Calculated properties

CoNb2Ru5Ta2 (Cm, #8); HSE06 hybrid DFT (remark: doubtful: it includes the strain energy of another functional's geometry); E_mix (ref. Nb4Ru5Co and Ta4Ru5Co, both C2/m): 0.163 meV per atom